{"formula": "monoclinic Be2PH", "sg": "P21/c", "xc": "r2SCAN+rVV10", "B0 [GPa]": 83}